Simulation summary

clean C54-TiSi2(001), surface Ti atom (bonded to 8 Si, and to Cl of the adsorbate; 0.1 Å above the adsorbate-free surface's top heavy atom; one of 3 alike) beside reacted InCl3 (split into In (on Si) and 3 × Cl (on Ti)), areal coverage of 0.64 per square nanometer / r²SCAN on r²SCAN+rVV10 geometries (remark: the thin slab distorts; the surface is metastable, as it has a lower form; other products may be lower) / ground-state q_Bader(Ti): 1.37 e / final-state Bader charge of Ti, including the core-hole charge: 0.97 e